| crystal | space group | system | theory | orientation-averaged phonon thermal conductivity at 1000 K from r²SCAN Boltzmann transport calculations [W/(m·K)] | lowest principal lattice thermal conductivity at 1000 K from the phonon Boltzmann equation with r2SCAN force constants [W/(m·K)] | κ_L anisotropy (max/min) at 1000 K from the r²SCAN phonon BTE | ⟨Γ/ω⟩ (phonon BTE, r2SCAN, 1000 K) [%] | off-diagonal share of the lattice thermal conductivity at 1000 K from r2SCAN Boltzmann transport [%] |
|---|---|---|---|---|---|---|---|---|
| Be2SiO4 | I-42d | temperature: 1000 | Boltzmann equation in r²SCAN | 18.67 | 18.25 | 1.03 | 2.03 | 7.93 |